Computed values

Formula, Space group, Theory, Remark, Result, measured
Tl₆HgTcP₈O₁₆F₁₆(010) surface, C2/m, r²SCAN+rVV10, perhaps lowered by a distortion, specific surface energy 1.34 J/m2, -
BiAsS₃, P2₁/c, r²SCAN+D4, -, volume per atom 24.6 Å³/atom, -
orthorhombic SiP2, Pnma, r²SCAN, -, density ρ 2.32 g cm⁻³; cohesive energy (E_coh) 3.97 eV per atom, -
Ge₃N₄, P31c, r²SCAN, -, enthalpy of formation -0.14 eV per atom, Ge3N4 (phase not stated): formation enthalpy = -67 kJ/mol (298 K)